DFT results

HSE06 gives GePu [Pnma, No. 62] (+1.5% biaxial strain in the (100) plane) a magnetic moment of 2.91 μB/atom.
PBEsol+SOC predicts that CoZn8 [P-62m] has a density of states within about 0.2 eV of the Fermi level of 0.389 states/eV per atom, a largest spin moment on one atom of 0.379 μB and a largest orbital moment on one atom, in size of 0.084 μB.
r2SCAN gives AsLa4Te3 [R-3m, No. 166] (remark: doubtful: the k-mesh, or the interpolation on it, may be too coarse) a density of states within about 0.2 eV of the Fermi level of 0.518 states/eV per atom.
r2SCAN gives ordered V3Te0.5Se0.5 [P-3, No. 147] a formation energy of -0.23 eV/atom.